DFT results

Task: estimate the PBEsol result for the (11-20) surface of Pb2TaRuO6 (R-3) (8.5 Å film).
Answer: surface energy 1.23 J/m²

Q: What does PBEsol give for a (001) slab of In2GaAlSe6 (No. 15) (10.5 Å thick film)?
A: The surface energy is 0.34 J/m².